Calculated properties

Formula & Symmetry & System & Functional & Remark & Result & measured \\
\hline
6H-SiC & - & - & HSE06 & - & electron effective mass 0.55 m_e & electron mass = 0.61 m_e (6H) \\
SrPtGe & No. 198 & - & WC & - & density of states within about 0.4 eV of the Fermi level 0.280 states/eV per atom & - \\
Ru3Ir2Co5 & P3m1 & - & PET-OMat-S (machine-learned potential) & - & bulk modulus 239 GPa & - \\
CrNi$_{3}$Se$_{2}$S$_{2}$ & No. 35 & - & r²SCAN & - & formation energy -0.49 eV/atom & - \\
C12H10Cl2HgN2O4 & P-1 & at 1.5 GPa & r2SCAN+D3(BJ)-ATM & doubtful: the result may have an error that comes from the set-up or the analysis & electron effective mass 4.24 m_e & - \\
GeNH$_{6}$F & No. 160 & - & TASK & - & electron effective mass 0.59 m_e & - \\
MgGa$_{2}$SnN$_{4}$ & No. 25 & - & LDA & doubtful: it includes the strain energy of another functional's geometry & formation energy -0.59 eV/atom & - \\
MgZnHg$_{4}$S$_{2}$Se$_{4}$ & No. 8 & - & PBEsol & - & formation energy -0.46 eV/atom & - \\